[optPBE-vdW] AuCu3In(001) surface in Imma, film thickness 12.7 Å: density of states N(E) averaged over approximately EF ± 0.2 eV = 0.289 states/eV per atom